DFT results

With r2SCAN, we obtain for an N DB with two Si back bonds and one Ga back bond near the Si₃N₄/GaN interfaces on the polar faces (GaN(0001)/a-Si₃N₄, Ga face, interface 1, distance 1.4 Å into a-Si₃N₄) (remark: one site in one model; the glass itself may hold the carrier; the carrier is trapped on other atoms nearby; the same calculation in HSE06 missed its lab check) an E_t − E_v (0/-1), GaN of 0.85 eV.
With r2SCAN, we obtain for oxygen vacancy near the interface of (0001)-oriented GaN with Al₂O₃ (GaN(0001)/a-Al₂O₃, Ga face, interface 1, distance 4.8 Å into a-Al₂O₃) (remark: one site in one model; includes a wider rearrangement of the stack; the defect moves or rebonds away from this site; a lower structure may be missing; the same calculation in HSE06 missed its lab check) an E_t − E_v (+2/0), GaN of 2.33 eV.
With TASK, we obtain for a V_O–H complex near the SiO₂/polar GaN interface (GaN(0001)/a-SiO₂, Ga face, interface 1, distance 2.5 Å into a-SiO₂) (remark: one site in one model; the passivant doesn't stay bonded at the defect; the defect moves or rebonds away from this site; the same calculation in HSE06 missed its lab check) an E_t − E_v (+3/+1), GaN of 1.11 eV.
Calculations on V_Ga close to the coherent Al₀.₅Ga₀.₅N/GaN(0001) heterointerface, Al₀.₅Ga₀.₅N strained to GaN (1.6 Å into the GaN from interface 2 (N-face (000-1) GaN against Al₀.₅Ga₀.₅N), site bonded to 4 N) with r2SCAN (remark: one site in one model; the defect moves or rebonds away from this site; not converged with the cell's size; the same calculation in HSE06 missed its lab check) yield an E_t − E_v (+3/0), GaN of 0.11 eV.
With HISS, we obtain for interstitial H near the interface of HfO2 on GaN(0001) (4.6 Å into the amorphous HfO2 from interface 2, the N face, (000-1), of GaN against HfO2, bonded to 1 O at charge +1, bonded to 3 Hf at charge -1) (remark: one site in one model; one charge is only metastable; the H stays a proton, with its electrons on the stack's own atoms; the same calculation in HSE06 missed its lab check) an E_t − E_v (+1/0), GaN of 4.39 eV.